Crystal & Symmetry & Case & Method & Remark & Result \\
\hline
PtFe4Cr & F-43m, cubic & - & PBEsol & doubtful & bulk modulus 200 GPa \\
ZrMgBaSe4 & P4/nbm, tetragonal & (001) plane strained biaxially by +2.4% & r2SCAN+SOC & - & computed smallest direct gap 2.800 eV \\